DFT results

MoO3 (space group Cmcm), (100) plane strained biaxially by +0.8%
functional: r2SCAN+rVV10
strain energy Es: 0.737 meV/atom
average in-plane normal stress (+ tensile, − compressive): 1.650 GPa

Pt2CuZn (space group I4/mmm)
functional: PET-OMAD-S (machine-learned potential)
lowest Γ-point phonon frequency excluding acoustic modes (imaginary reported as negative): 100.7 cm⁻¹

BaAlInPo4 (space group I222)
functional: DFT-r2SCAN
photon energy at which the absorption coefficient reaches 10 μm⁻¹: 1.982 eV
reflectance at 589 nm: 39.80 %
optical constant n at 589 nm: 4.173
589 nm extinction coefficient: 0.985
optical constant n at 193 nm: 1.249
193 nm extinction coefficient: 2.014

ordered Ti2Mo0.5W0.5Ni (space group P4/mmm)
functional: SevenNet-l3i5 (machine-learned potential)
compression modulus: 176 GPa

ScSn2TaO6 (space group P4/mmm)
functional: AM05
theoretical lowest direct band-gap energy E_dir: 1.573 eV

CsCaBiBr6 (space group P-31c)
functional: DFT-r2SCAN
theoretical band gap: 4.12 eV

Pt2Pd3Cu (space group P4/mmm)
functional: r2SCAN+D3(BJ)-ATM
volume per atom: 14.3 Å³/atom

Be2Cl3I (space group Cm)
functional: MACE-MPA-0+D3(BJ) (machine-learned potential)
volume per atom: 26.5 Å³/atom

C2H6N10S2 (space group P-1), at a pressure of 3 GPa
functional: HSE06+D3(BJ)
lowest Γ-point phonon frequency excluding acoustic modes (imaginary reported as negative): 107.2 cm⁻¹

Sn2ZrSe5Te (space group P3m1)
functional: DFT (LDA)
remark: doubtful: it includes the strain energy of another functional's geometry
formation enthalpy: -0.63 eV atom⁻¹

BaSc2SnO6 (space group P4/mmm), keeping the BaAl2SnO6 lattice
functional: DFT-PBEsol
average DOS within approximately ±0.2 eV of the Fermi level: 0.379 states/eV per atom

VNiSi (space group P6_3/mmc)
functional: DFT-PBEsol
compression modulus: 220 GPa

Nb5Mo3 (space group P4/mmm), -0.8% uniaxial strain along [001]
functional: DFT-r2SCAN
cell parameter a: 3.239 Å
c-axis lattice parameter: 12.91 Å
ρ_calc: 9.225 g cm⁻³
avg. NN distance rNN: 2.773 Å
d_min(Nb–first shell): 2.764 Å
d_max from Nb to its first coordination shell: 3.299 Å

NbV5C2As2 (space group Amm2)
functional: DFT-r2SCAN
formation enthalpy: -0.60 eV atom⁻¹

C5H8Te3 (space group C2/c)
functional: DFT (LDA)
average electron effective mass: 0.86 m₀

RhZn2Ga (space group P2_1/m), (001) plane strained biaxially by +1%
functional: DFT-r2SCAN
cell parameter a: 5.249 Å
length of lattice vector b: 4.175 Å
c-axis lattice parameter: 5.276 Å
ρ_calc: 8.862 g cm⁻³
avg. NN distance rNN: 2.508 Å
d_min(Zn–first shell): 2.436 Å